geikielite (magnesium metatitanate) was studied in DFT-r2SCAN (remark: the highest polar mode's), where its long-wavelength transverse optical (TO) phonon frequency equals 712 cm^-1. Within HSE06+D3, NbSbO4 in Pna21 is found to have a computed lowest direct bandgap of 3.76 eV. In the lab, it shows a band gap of 3.12 eV (powder).